Simulation summary

interstitial F at the (101) twin boundary in C54 TiSi2 (one solute atom per 0.80 nm², with a the shortest axis and c the longest) was studied in RPBE (remark: not checked against measurements), where its lowest segregation energy relative to an interstitial site in bulk TiSi₂ (negative = favored) equals -0.30 eV. Within RPBE, interstitial N at the coincidence interface of C54 TiSi2(001) with bcc Ta(110) (one impurity atom per 1.18 nm², supercell of 6:15 surface unit cells, 10.7° in-plane rotation, 1.6% and 0.2% strain applied to tantalum, indexed with a < b < c) (remark: not checked against measurements; an idealized interface, with no sites tried inside the Ta) is found to have a lowest segregation energy relative to an interstitial site in bulk TiSi₂ (negative = favored) of -3.10 eV. Within PBEsol, interstitial O at the coincidence interface of C54 TiSi2(001) with Si-terminated 3C-SiC(111) (1 solute per 0.59 nm², 3:7 surface-cell coincidence, twist 10.7°, SiC strain 1.6% and 1%, axes set so that a < b < c) (remark: not checked against measurements; an idealized interface, with no sites tried inside the SiC) is found to have a lowest segregation energy relative to an interstitial site in bulk TiSi₂ (negative = favored) of -2.20 eV.